DFT results

Hg3BeS4 (I-42m)
functional: r2SCAN+rVV10
volume per atom: 22 Å^3/atom

Ba(N3)Cl (P21/m)
functional: r2SCAN
formation enthalpy: -1.1 eV per atom

Ca₂Li₃SbO₆ (C2/m, monoclinic)
functional: AFQMC on cohesion (with the RPA's size correction)
E_coh (AFQMC): 4.738 eV per atom
relative correlation contribution to the cohesive energy: 39 %

SnTi₃ (Pm-3m, cubic)
functional: r2SCAN
formation enthalpy: -0.3 eV per atom

Ga₃Cu₂Dy₃ (Cmcm, orthorhombic)
functional: r2SCAN
modulus of rigidity: 46.9 GPa
elastic modulus: 119 GPa

ScNi4Au (F-43m)
functional: r2SCAN
ρ: 10.24 g/cm³
decomposition energy (negative if stable): -16 meV per atom
cohesive energy per atom: 4.70 eV per atom
D(EF): 0.84 per eV per atom

Sn₄FeMn (I422, tetragonal)
functional: PBEsol+DMFT at 600 K with a fixed double counting
relative DMFT spectral weight of the magnetic ions at the poorer gap edge (taken as 0 for no gap or a gap set by a wide band): 0.00 %
DMFT average long-lived local moment per Mn atom: 2.82 μ_B

ZrFe5Si3 (P4/mmm), (102) surface
functional: r2SCAN
specific surface energy: 2.0 J/m2

Ti2VPt5 (Ibam)
functional: r2SCAN
volume per atom: 15 Å^3/atom

BaTe4O9 (C2/c)
functional: derived from G₀W₀@HSE06
G0W0 correction to the HSE06 band gap: 1.05 eV

SnGe7Te8 (Fm-3m)
functional: r2SCAN+rVV10
modulus of rigidity: 45 GPa
elastic modulus: 106 GPa

La₂Sr₂O₅ (Cmce, orthorhombic)
functional: r2SCAN
bulk modulus: 109 GPa

IrZr₃N (Cmcm, orthorhombic)
functional: r2SCAN
formation enthalpy: -1.3 eV per atom

NiCaN (P4₂/mmc, tetragonal)
functional: PBEsol+DMFT at 600 K, paramagnetic
Sommerfeld coefficient γ per formula unit from DMFT: 5.5 mJ/(mol K²)
gap in the paramagnetic DMFT spectral function: 0.0 eV

Pt₂YB (P6₂22, hexagonal)
functional: r2SCAN
total magnetic moment per atom: 0.0 μB/atom

Sr2(O2)F2 (C2/m)
functional: a learned potential, harmonic, on a structure that the potential relaxed and DFT didn't
lowest Γ-point optical phonon frequency from a machine-learned potential (negative if imaginary): 96 cm⁻¹
ML-potential frequency of the top Gamma-point phonon excluding the LO shift: 848 cm⁻¹
lowest phonon frequency at cell-doubling wavevectors from a machine-learning potential (negative if imaginary): 64 cm⁻¹
frequency of the most unstable phonon mode with a machine-learned interatomic potential (negative, or 0 if all modes are stable): 0 cm⁻¹
phonon ω_max (MLIP): 852 cm⁻¹
average phonon frequency from a machine-learning interatomic potential: 259 cm⁻¹

ZrV3C (Pnma)
functional: r2SCAN
modulus of rigidity: 95 GPa
elastic modulus: 246 GPa

CuPbF₆ (P-1, triclinic)
functional: r2SCAN
modulus of rigidity: 21 GPa
elastic modulus: 50 GPa

GaAs, (311) surface
functional: r2SCAN+rVV10
specific surface energy: 1.0 J/m2
measured: GaAs (F-43m): surface energy 0.87 J/m² ((110) face, fracture energy, fracture experiments)

BiSnTi₆ (Pm-3, cubic)
functional: PBEsol
bulk modulus: 122 GPa

half-Heusler InLiGe, (331) surface
functional: r2SCAN
specific surface energy: 0.7 J/m2

InNi₂Ge (P2₁/m, monoclinic)
functional: r2SCAN+rVV10
total magnetic moment per atom: 0.0 μB/atom

Sn₆V₆Y (P6/mmm, hexagonal), (0001) surface
functional: r2SCAN+rVV10
work function Φ: 5.0 eV

Os₄TaTi₅ (P4/mmm, tetragonal), (105) surface
functional: r2SCAN
specific surface energy: 2.9 J/m2